According to PET-MAD-S 1.6+D3(BJ) (machine-learned potential), a two-dimensional (2D) nanosheet of hexagonal NiO₂ (nickel dioxide) (P6₃mc) (3-layer) has a cleavage energy of 0.33 J/m².
According to rev-vdW-DF2, a two-dimensional (2D) nanosheet of hexagonal GeI₂ (germanium diiodide) (P6₃mc) (4-layer) has a cleavage energy of 0.21 J/m².
At the rVV10 level, a two-dimensional (2D) nanosheet of monoclinic Sb₆Se₄Te₅ (C2/m) (2-layer) shows a cleavage energy of 0.40 J/m².
At the r²SCAN+D3(BJ) level, a sheet of TiSn2S6 (P-31m) (1 layer) shows a cleavage energy of 0.30 J/m².